| formula | space group | case | method | result |
|---|---|---|---|---|
| Pd<sub>7</sub>CuAg<sub>4</sub> | P-3m1 | - | r2SCAN meta-GGA | average Pd Bader charge -0.10 e; average Cu Bader charge 0.25 e; average Ag Bader charge 0.12 e |
| Ti<sub>6</sub>Ir<sub>5</sub>Pt | C2/m | - | r2SCAN meta-GGA | shortest Ti–Ir distance 2.63 Å; shortest Ti–Pt distance 2.71 Å |
| ScAg<sub>8</sub>Al<sub>4</sub> | I4/mmm | - | r2SCAN meta-GGA | Bader volume averaged over Sc sites 13.2 Å³; Bader volume averaged over Ag sites 20.9 Å³; Bader volume averaged over Al sites 10.8 Å³ |
| AuSn2SeS3 | R-3m | 119Sn Mössbauer spectrum | r2SCAN+rVV10 | average Mössbauer isomer shift (IS) referenced to CaSnO<sub>3</sub> or SnO<sub>2</sub> 2.07 mm/s |
| Ca<sub>2</sub>MnNi<sub>4</sub>Ge<sub>3</sub> | P-4m2 | - | r2SCAN meta-GGA | product of resistivity and electron mean free path along the least favourable axis 70.8 ×10⁻¹⁶ Ω m² |
| Cr<sub>9</sub>Ru<sub>4</sub> | R-3m | 99Ru Mössbauer spectroscopy | r2SCAN meta-GGA | ⟨δ⟩ relative to Ru metal 0.05 mm/s |
| Rh2HfAl | I4/mmm | - | r2SCAN meta-GGA | PDOS(E<sub>F</sub>) of rhodium 4d orbitals per eV per atom of Rh 0.25; PDOS(E<sub>F</sub>) of hafnium 5d orbitals per eV per atom of Hf 0.27; PDOS(E<sub>F</sub>) of aluminum 3p orbitals per eV per atom of Al 0.21 |
| BaCuSb | P-6m2 | - | r2SCAN+rVV10 | formation energy from the elements -0.83 eV/atom |
| C<sub>18</sub>H<sub>7</sub>F<sub>5</sub> | C2/c | - | r2SCAN+rVV10 shifted to the HSE06 gap | calculated optical absorption onset relative to E<sub>g</sub> 0.04 eV; threshold energy for direct absorption of 10 per micrometer 2.57 eV; absorption coefficient at 589 nm from direct transitions 0.00 per μm; ideal solar cell efficiency η (thickness L = 0.5 μm, direct absorption) 10.5 % |
| La<sub>4</sub>NiPd<sub>3</sub> | Pmm2 | - | r2SCAN meta-GGA | La 5d PDOS per atom integrated over occupied states 2.1; occupied La 5d band centre relative to E<sub>F</sub> -2.09 eV; La 4f PDOS per atom integrated over occupied states 0.2; occupied La 4f band centre relative to E<sub>F</sub> -2.05 eV; Ni 3d PDOS per atom integrated over occupied states 8.9; occupied Ni 3d band centre relative to E<sub>F</sub> -1.68 eV |
| Sc<sub>8</sub>RhPt<sub>2</sub> | C2/m | - | r2SCAN meta-GGA | electronic density of states at the Fermi level N(E<sub>F</sub>) 0.82 per eV per atom |
| CsCeNb2O7 | P4/mmm | - | r2SCAN+U shifted to the HSE06 gap | ordinary refractive index at 589 nm 2.08; refractive index n<sub>c</sub> at 589 nm 2.20 |
| NaBiS<sub>2</sub> (sodium bismuth disulfide) | R-3m | - | r2SCAN meta-GGA | shortest Bi–S distance 2.84 Å; shortest Na–S distance 2.92 Å |
| ThCu<sub>2</sub>Sn<sub>2</sub> | P4/nmm | - | r2SCAN meta-GGA | D<sub>calc</sub> 9.54 g/cm^3 |
| K<sub>3</sub>Ce<sub>3</sub>MgS<sub>8</sub> | R-3m | - | r2SCAN+rVV10 | Bader volume averaged over K sites 21.6 Å³; Bader volume averaged over Ce sites 19.0 Å³; Bader volume averaged over Mg sites 6.2 Å³; Bader volume averaged over S sites 34.6 Å³ |
| HfCu<sub>4</sub>Si<sub>2</sub> | P4<sub>2</sub>/mnm | - | r2SCAN meta-GGA | reflectivity for light of wavelength 450 nm 46 %; reflectivity for light of wavelength 550 nm 45 %; reflectivity for light of wavelength 633 nm 48 %; reflectivity for light of wavelength 650 nm 48 % |